N vacancy with added O near the Al2O3/Al0.25Ga0.75N(0001) interface, in the Al0.25Ga0.75N, 1.5 Å away from interface 1 with Al2O3, gallium face (0001)
functional: TASK
remark: one site in one model; a metastable level in HSE06; the same calculation in HSE06 missed its lab check
transition level above valence band of Al0.25Ga0.75N (0/-1): 3.17 eV